Simulation summary

transition-state theory on CCSD(T)//PBE0-D3(BJ) run on gas-phase reaction InEt3 + H2S → InEt2(SH) + C2H6 (remark: not checked against measurements; the barrier from the reactants' complex may be much higher) finished: log10(k_obs/s⁻¹) under pseudo-first-order conditions, 100 Pa co-reactant, 200 °C = -1.9, log10(k_obs/s⁻¹) under pseudo-first-order conditions, 100 Pa co-reactant, 300 °C = -1.2, log10(k_obs/s⁻¹) under pseudo-first-order conditions, 100 Pa co-reactant, 400 °C = -0.7
r²SCAN run on cubic CNb (Fm3̄m), (211)-oriented surface, 15.6 Å slab, relaxed in the 1×1 cell, a cut that shares one atomic plane's atoms between the two sides, with C outermost on one side and Nb on the other, on the side cut with Nb outermost, for the Nb atom 1.67 Å below the outermost atom (remark: may depend on the slab's thickness; r2SCAN probably overstates the clean faces' magnetism) finished: outward displacement from the ideal bulk position = -0.04 Å, displacement parallel to the surface from the ideal bulk site = 0.10 Å, net Bader charge = 1.54 e, shortest niobium-carbon distance = 2.137 Å
r²SCAN run on amorphous InGaZnO₄ (a-InGaZnO₄), Ga atom (with a share of the trapped electrons; neighbours O at 1.94, 1.95 and 1.97 Å; nearest metal Zn at 2.44 Å; 1.47 Å from the defect) at an O vacancy holding one H (charge -1; as H on metal; the missing O was bonded to 3 In and 1 Ga; nearest metals Ga at 1.5 Å, Zn at 1.9 Å, Ga at 2.2 Å, Zn at 3.2 Å and Ga at 3.3 Å) (remark: such values missed their lab check; a learned potential made the glass; metals trap two of the electrons, and in HSE06 such forms are almost never as stable as charge +1; the sign means little, as η is near 1) finished: C_Q(⁷¹Ga) = 15.6 MHz, η (EFG) = 0.88
PBE0-D3(BJ)//ωB97X-D3(BJ) run on the reactant complex of the gas-phase protolysis WO2Cl2 + N2H4 → WO2(NH2NH)Cl + HCl, singlet (remark: not checked against measurements) finished: enthalpy at 298 K with respect to the infinitely separated reactants = -97.4 kJ/mol